DFT results

[r²SCAN+rVV10//rev-vdW-DF2] splitting of CHCHCCHCHCO* into co-products CHCHCCHCH* and CO* on the (100) face of rhodium (remark: not checked against measurements): reaction energy (each species adsorbed separately) = -0.57 eV
[r²SCAN+rVV10//rev-vdW-DF2] the reaction Ir(CH2CHCH2)3* → Ir(CH2CHCH2)2* + CH2CHCH2* on Ir(111) precovered with 3.7 CH3C per nm², 1.61 nm² cell (remark: this method puts whole depositions too far uphill): reaction energy (each species adsorbed separately) = -2.96 eV